When the (1 0 0) ordered YAs0.2Sb0.8 surface in #139 (4.3 Å film) is calculated with HSE12, the electron affinity χ is 3.38 eV.

When the (11-20) LaAgSeTe surface in #166 (4.7 Å film) is calculated with DFT (r2SCAN), the electron affinity χ is 3.17 eV.

When the (1 0 0) Ag2AsSe3 surface in #44 (9.1 Å film) is calculated with DFT (LDA), the electron affinity χ is 4.98 eV.

When the (1 0 0) Ba2InO3Br surface in #129 (4.2 Å film) is calculated with N12-SX, the electron affinity χ is 3.09 eV.

We ran r2SCAN+D3(BJ)-ATM on the (11-20) CuHfNS surface in #166 (9.0 Å film) and found that its electron affinity χ is 4.03 eV.

When the (0 1 0) AcCN2F surface in #11 (12.3 Å film) is calculated with DFT-PBEsol, the electron affinity χ is 1.16 eV.

When Cl-site S (SCl) in a sheet of LiO2Cl (1 in 8) is calculated with DFT (r2SCAN) (remark: doubtful), the electron affinity χ is 2.77 eV.

We ran DFT (r2SCAN) on the (101) surface of Rb2PdBr4Cl2 in I4/mmm (17.6 Å film) and found that its electron affinity χ is 5.58 eV.

When a sheet of CaSb2O4 in #12 (2 layers) is calculated with HSE06+D3(BJ), the electron affinity χ is 1.85 eV.

We ran DFT-PBEsol on the (11-20) surface of CuIrS2 in R-3m (7.1 Å film) and found that its electron affinity χ is 4.92 eV.

We ran hybrid DFT (HSE06) on the (1 1 0) CdSnBi2 surface in #122 (7.1 Å film) and found that its electron affinity χ is 4.28 eV.

When the (11-20) RbPtO6I surface in #149 (10.4 Å film) is calculated with DFT (r2SCAN), the electron affinity χ is 5.21 eV.